1. PtF₂ (platinum difluoride) [Pbca]: r²SCAN formation energy from the elements -0.9 eV per atom